Q: What does PBE give for Ir1 Mn2 Pd1 (P4/mmm) (on the lattice of Mn2CoPd)?
A: The density of states N(E) averaged over approximately EF ± 0.2 eV is 0.918 states/eV per atom, the avg. Fermi velocity vF is 3.001 10⁵ m/s, the spin polarisation of the electronic states near the Fermi level is 25.86 % and the largest atomic spin magnetic moment is 3.576 μ_B.

Task: estimate the AM05 result for Hf1 N4 Ti2 V1 (P2/m) (on the lattice of HfTi2NbN4).
Answer: density of states N(E) averaged over approximately EF ± 0.2 eV 0.473 states/eV per atom, spin polarisation of the electronic states near the Fermi level -1.20 % and largest atomic spin magnetic moment 0.862 μ_B

Q: What does r²SCAN give for Ge3 Pt4 Si1 (Pm) (+2% biaxial strain in the (100) plane)?
A: The density of states N(E) averaged over approximately EF ± 0.2 eV is 0.271 states/eV per atom, the total energy per atom referenced to zero strain is 8.446 meV per atom and the average in-plane stress (σxx + σyy)/2 (tensile > 0) is 4.035 GPa.

Q: What does PBE give for WCu (Pm-3m)?
A: The density of states N(E) averaged over approximately EF ± 0.2 eV is 1.118 states/eV per atom and the avg. Fermi velocity vF is 3.869 10⁵ m/s.

Task: estimate the r²SCAN result for hexagonal close-packed Zr (+3.38% shear strain between [0001] and [1-100]).
Answer: density of states N(E) averaged over approximately EF ± 0.2 eV 0.852 states/eV per atom and avg. Fermi velocity vF 3.659 10⁵ m/s

Q: What does LDA give for hcp Cd (P63/mmc)?
A: The density of states N(E) averaged over approximately EF ± 0.2 eV is 0.246 states/eV per atom and the avg. Fermi velocity vF is 13.16 10⁵ m/s.

Q: What does vdW-DF-cx give for Nb2 Ni1 Ru1 Si2 (R3̄m) (remark: doubtful)?
A: The density of states N(E) averaged over approximately EF ± 0.2 eV is 0.311 states/eV per atom.

Q: What does PBEsol+SOC give for Ag3 Ni3 Sn2 (P4̄m2) (-3% biaxial strain in the (110) plane)?
A: The density of states N(E) averaged over approximately EF ± 0.2 eV is 0.549 states/eV per atom.

Task: estimate the PBE result for Hg3 S3 Sn1 Te1 (Pmm2).
Answer: density of states N(E) averaged over approximately EF ± 0.2 eV 0.246 states/eV per atom

Task: estimate the PBEsol result for Cd1 Eu1 P2 Zn1 (P3m1) (-1.5% biaxial strain in the (11-20) plane) (remark: doubtful).
Answer: density of states N(E) averaged over approximately EF ± 0.2 eV 0.326 states/eV per atom and spin polarisation of the electronic states near the Fermi level 84.31 %

Q: What does PBEsol give for zinc-blende HfN?
A: The density of states N(E) averaged over approximately EF ± 0.2 eV is 0.328 states/eV per atom and the avg. Fermi velocity vF is 7.341 10⁵ m/s.

Q: What does PBEsol give for Ca2Pb3Sn3 (P-4m2) (+0.75% biaxial strain in the (001) plane) (remark: doubtful)?
A: The density of states N(E) averaged over approximately EF ± 0.2 eV is 0.428 states/eV per atom.